Computed values

We ran r²SCAN on rhombohedral ordered Hf0.75Ti0.25Al2 (R3m) and found that its plasma frequency is 1.92 eV, its RMS Fermi velocity is 3.39 ×10⁵ m/s, its bulk resistivity × electron mean free path is 53.7 ×10⁻¹⁶ Ω m², its minimum plasma energy ħω_p is 1.91 eV, its maximum plasma frequency is 1.92 eV and its electrical resistivity times electron mean free path (ρ·λ) for transport along the best axis is 53.4 ×10⁻¹⁶ Ω m².

When orthorhombic Ga2Cu5Sr (Immm) is calculated with r²SCAN, the plasma frequency is 5.60 eV, the RMS Fermi velocity is 7.04 ×10⁵ m/s, the bulk resistivity × electron mean free path is 11.6 ×10⁻¹⁶ Ω m², the minimum plasma energy ħω_p is 4.77 eV, the maximum plasma frequency is 6.40 eV and the electrical resistivity times electron mean free path (ρ·λ) for transport along the best axis is 9.20 ×10⁻¹⁶ Ω m².